Computed values

Q: What does r²SCAN give for P-doped wurtzite Al<sub>0.75</sub>Sc<sub>0.25</sub>N (8.33% anion substitution) (0 GPa, Al<sub>36</sub>Sc<sub>12</sub>P<sub>4</sub>N<sub>44</sub> quasirandom supercell, single configuration, one polar domain) (remark: the same calculation in r2SCAN+rVV10 missed its lab check)?
A: The d33 piezoelectric coefficient is 12.2 pm/V, the d31 piezoelectric coefficient is -4.2 pm/V, the d15 piezoelectric coefficient is -2.0 pm/V and the effective d33,f of a film clamped by its substrate, along c is 8.53 pm/V.

Q: What does HISS give for oxygen vacancy near the a-ZrO<sub>2</sub>/a-Al<sub>2</sub>O<sub>3</sub> interface (0.1 Å into the amorphous Al2O3 from interface 1, total charge +2, reaction: H in the O vacancy + H on a nearby anion → the vacancy + H2) (remark: one path at one site in one model; not checked against measurements)?
A: The ΔE‡ (forward) is 1.35 eV, the E<sub>TS</sub> − E<sub>FS</sub> is 0.44 eV and the reaction energy is 0.90 eV.

Task: estimate the r²SCAN result for a Ga atom (neighbours O at 1.84, 1.85 and 1.87 Å; H at 1.59 Å; nearest metal Zn at 2.69 Å; 1.59 Å from the defect) at an O vacancy holding two H (charge 0; as two H on metals; the missing O was bonded to 1 In, 1 Ga and 1 Zn; nearest metals Ga at 1.9 Å, Zn at 2.3 Å, In at 2.5 Å, Ga at 2.8 Å and Ga at 3.1 Å) in amorphous form of InGaZnO<sub>4</sub> (remark: such values missed their lab check; a learned potential made the glass; includes a lasting rearrangement of the glass).
Answer: NQCC C_Q for Ga-71 -14.2 MHz and quadrupolar asymmetry parameter η<sub>Q</sub> 0.72

Task: estimate the B2GP-PLYP-D3(BJ)//ωB97X-D3(BJ) result for the gas-phase dissociative ionization e⁻ + GeH3(NEtMe) → GeH2(NEtMe)⁺ + H + 2 e⁻ (remark: not checked against measurements).
Answer: thermochemical onset at 0 K 9.57 eV

Task: estimate the r2SCAN+rVV10//rev-vdW-DF2 result for the elementary step Ru(CH<sub>3</sub>)(CO)<sub>2</sub>* + * → Ru(CO)<sub>2</sub>* + CH<sub>3</sub>* on Ru(0001) (remark: this method puts whole depositions too far uphill).
Answer: energy change of the surface reaction, each species adsorbed on its own -0.46 eV

Q: What does r2SCAN+rVV10 give for an unsupported (100) slab of rutile GeO<sub>2</sub> (space group P42/mnm) containing 2 cation layers (uncovered surfaces) (remark: not checked against measurements; the film left that phase as it relaxed, and what it became depends on the search)?
A: The mean effective coordination number CN_eff for cation plane 1 from the top surface and its counterpart from the bottom surface is 4.0.

Task: estimate the LAK on r2SCAN geometries result for an In atom (neighbours O at 2.06, 2.07, 2.09, 2.33 and 2.40 Å; nearest metal Ga at 3.06 Å; 2.02 Å from the defect) at an O vacancy (charge +1; the missing O was bonded to 1 In and 2 Ga; nearest metals Ga at 1.8 Å, Ga at 1.9 Å, In at 2.0 Å, Ga at 3.0 Å and Ga at 3.3 Å) in amorphous ternary oxide containing indium and gallium in a mole ratio of 1 to 2 (remark: a learned potential made the glass; this form is never the stable one in HSE06).
Answer: s-like net spin within the atom's PAW radius 0.024 electrons, atomic p spin population (PAW sphere) 0.015 electrons and on-site d spin population (PAW sphere) 0.005 electrons

Q: What does ωB97M-V//ωB97X-D3(BJ) give for gaseous Ta(CH3C(CH2)(CH3)N)(N(CH3)2)3?
A: The 2S + 1 of the lowest-energy spin state is 2.

Task: estimate the optB88-vdW//rev-vdW-DF2 result for the reaction Mo(N(CH3)2)3(NH)* → Mo(HN(CH3)2)(N(CH3)2)2N* on Mo/N-terminated β-Mo2N(001) (remark: this method puts whole depositions too far uphill).
Answer: energy change of the surface reaction, each species adsorbed on its own 0.05 eV

Q: What does a collision-limit estimate on CCSD(T)//PBE0-D3(BJ) give for the gas-phase reaction TaCl2 → TaCl + Cl (remark: not checked against measurements; a ground state's spin is unsure; spin-orbit coupling is treated only roughly; a large T1 diagnostic; the program warned about an electronic state)?
A: The upper-bound log10 k(p→∞) at 200 °C, with k in s⁻¹ is -42.9, the upper-bound log10 k(p→∞) at 300 °C, with k in s⁻¹ is -32.6 and the upper-bound log10 k(p→∞) at 400 °C, with k in s⁻¹ is -25.3.

Q: What does r²SCAN give for an N DB with two Si back bonds near the Si<sub>3</sub>N<sub>4</sub>/Al<sub>0.25</sub>Ga<sub>0.75</sub>N interfaces on the polar faces (2.4 Å into the amorphous Si3N4 from interface 2, the N face, (000-1), of Al0.25Ga0.75N against Si3N4, total charge 0, reaction: N• + H2 → N-H + H) (remark: one path at one site in one model; an end point may not be fully relaxed; not checked against measurements)?
A: The E<sub>IS</sub> relative to neutral DB + H<sub>2</sub>(g) is 0.34 eV, the TS energy referenced to the separated reactants, neutral dangling bond and gas-phase H<sub>2</sub> is 1.26 eV and the E(separated products) − E(separated reactants) is 0.57 eV.

Task: estimate the LDA result for rutile TiO<sub>2</sub> with 1 Ti replaced by Ge in a supercell of 8 formula units (stress-free, space group C2/m, the ideal rutile cell's axes a ≤ b, single domain at 0 K and fixed strain) (remark: the same calculation in r2SCAN+rVV10 missed its lab check; undoped rutile TiO2 comes out much too soft).
Answer: smallest principal value of the zero-frequency dielectric tensor 123, intermediate principal static dielectric constant 132 and largest eigenvalue of the static dielectric tensor 152

Q: What does RPBE//rev-vdW-DF2 give for CH<sub>2</sub>CCCHCHC adsorbed on NiSi(111) exposing both Ni and Si atoms (remark: the same calculation in rev-vdW-DF2 missed its lab check)?
A: The ΔE<sub>f</sub> [CH<sub>4</sub>(g)/H<sub>2</sub>(g) reference] is 9.03 eV.

Task: estimate the rev-vdW-DF2//r2SCAN+rVV10 result for CF<sub>2</sub> adsorbed on H-terminated Si(100)-(2×1) with one H per dimer atom (coverage 0.85 per nm², reacted: CHF2 (with H from the surface, on Si)) (remark: not checked against measurements; other products may be lower).
Answer: reactive adsorption energy relative to the gas-phase molecule (negative = exothermic) -2.62 eV

Task: estimate the r2SCAN+rVV10 result for the reaction H* + H* → H2(g) (recombinative desorption) at neighbouring atoms of two dimers in one row (Si-H and Si-H) on otherwise clean pseudomorphic Si<sub>0.5</sub>Ge<sub>0.5</sub>(001)-2×1 on Si (−2.0% in-plane strain) (surface cell area 2.36 nm²) (remark: not checked against measurements; one random arrangement of the alloy).
Answer: reaction energy to the separated products 1.77 eV and ΔE<sub>r</sub> to the adsorbed product state, prior to desorption 1.84 eV

Task: estimate the r2SCAN+rVV10 result for a 4-layer stack of GaSe in AbbA BccB AbbA BccB stacking (registry given bottom first, anions in caps) (remark: not checked against measurements).
Answer: change in average atomic-site electrostatic potential from layer 1 to layer 2 (numbered from the bottom up) -11.4 mV, areal density of electrons transferred upward from layer 1 to layer 2 0.58 ×10¹² cm⁻², change in average atomic-site electrostatic potential from layer 2 to layer 3 (numbered from the bottom up) 19.2 mV, areal density of electrons transferred upward from layer 2 to layer 3 -0.67 ×10¹² cm⁻², change in average atomic-site electrostatic potential from layer 3 to layer 4 (numbered from the bottom up) -25.3 mV and areal density of electrons transferred upward from layer 3 to layer 4 0.71 ×10¹² cm⁻²

Task: estimate the detailed balance with unit sticking on r2SCAN+rVV10//rev-vdW-DF2 result for HBr on Al-terminated γ-TiAl(110) (remark: the same calculation in rev-vdW-DF2 missed its lab check on binding energies; the slab's lower magnetic state isn't used).
Answer: log10 of the rate constant for desorption in s⁻¹ at 200 °C 11.6, log10 of the rate constant for desorption in s⁻¹ at 300 °C 12.0 and log10 of the rate constant for desorption in s⁻¹ at 400 °C 12.3

Q: What does scalar-relativistic r2SCAN give for an isolated pair of neutral H and Pt atoms (lowest electronic state found, classical scattering by the repulsive part of the potential, Pt striking H at rest, by laboratory energy) (remark: not checked against measurements)?
A: The S<sub>n</sub> at 19454 eV is 231 eV Å², the S<sub>n</sub> at 58361 eV is 354 eV Å², the S<sub>n</sub> at 194536 eV is 463 eV Å² and the S<sub>n</sub> at 583607 eV is 513 eV Å².

Q: What does rev-vdW-DF2 give for MoI<sub>3</sub> (P6<sub>3</sub>/mcm, no. 193) (remark: has imaginary modes; open d shells are described poorly without a U; on a k-mesh that can miss the band edges)?
A: The calculated band gap E<sub>g</sub> is 0.71 eV.

Task: estimate the transition-state theory on r2SCAN+rVV10 result for tricarbonyl(trimethylenemethane)ruthenium adsorbed on a full inhibitor layer of (dimethylamino)trimethylsilane (bound by SiMe3(NMe2) + H* → SiC3H9* + C2H7N; 2.5 per nm²), less one molecule per cell, on a-HfO<sub>2</sub> with an OH site density of 6.7 sites/nm² (1.19 nm² supercell, gas pressure 10 Pa) (remark: not checked against measurements; one patch of a glass that a learned potential made; with estimated vibrations).
Answer: base-10 logarithm of the equilibrium fractional coverage of the intact adsorbate at 250 °C, without reactions -7.0

Q: What does scalar-relativistic MP2 give for the Mo + Bi system (two neutral atoms in free space) (lowest state found, referenced to the free atoms) (remark: not checked against measurements; lacks spin-orbit coupling, which matters here)?
A: The interaction potential at an internuclear distance of 1.2 Å is 133.0 eV, the interaction potential at an internuclear distance of 1.3 Å is 89.52 eV, the interaction potential at an internuclear distance of 1.4 Å is 60.44 eV, the interaction potential at an internuclear distance of 1.5 Å is 41.00 eV, the interaction potential at an internuclear distance of 1.6 Å is 27.11 eV and the interaction potential at an internuclear distance of 1.8 Å is 11.14 eV.

Q: What does CCSD(T)//ωB97X-D3(BJ) give for the gas-phase DEA channel Ru(CO)(PF<sub>3</sub>) + e⁻ → Ru(CO) + PF<sub>3</sub>⁻ (remark: not checked against measurements; some of this molecule's thresholds have a large triples correction; a ground state's spin is unsure)?
A: The thermochemical onset at 0 K is 2.34 eV.

Task: estimate the ωB97M-V//ωB97X-D3(BJ) result for gaseous Zr(OiPr)3 (name: triisopropoxozirconium).
Answer: Zr 4d contribution to the hole orbital after ionisation without geometry relaxation 62 %, Zr 5s contribution to the hole orbital after ionisation without geometry relaxation 34 % and RMS radius of the vertically ionized orbital 1.7 angstrom

Q: What does r2SCAN+rVV10 give for methanol adsorbed on clean Mo(110) (undissociated, 0.89 molecules/nm²) (remark: at best metastable, as a reacted form is lower in r2SCAN+rVV10)?
A: The d<sub>min</sub>(O_ads-Mo_surf) is 2.25 angstrom, the largest change in d(C–O) from the free to the adsorbed molecule is 0.024 angstrom, the largest change in d(O–H) from the free to the adsorbed molecule is 0.008 angstrom and the largest change in d(C–H) from the free to the adsorbed molecule is -0.005 angstrom.